Simulation summary

HISS gives Fr9Bi2Sb (Immm) a calculated band gap of 0.31 eV.
LDA+U gives cubic Sr₂FeWO₆ (Fm-3m, no. 225) (NM calculation) a calculated band gap of 1.97 eV.